Simulation summary

DFT-r2SCAN predicts that an As vacancy near the Al2O3/In-terminated InAs(001) interface (2.0 Å deep in InAs, from interface 1 at its cation-terminated top (001) face bordering Al2O3) (remark: one site in one model; shallow levels aren't counted; a nearby site is lower; a lower state of another sort isn't counted; includes a wider rearrangement of the stack; the defect moves or rebonds away from this site) has a stable charge state across the InAs band gap of 1 e.